Simulation summary

| crystal | symmetry | case | method | cell volume per atom [Å³/atom] |
|---|---|---|---|---|
| monoclinic TaNb₂CN₂ | C2 | (100) biaxial strain, ε = +2.4% | DFT (LDA) | 11.0 |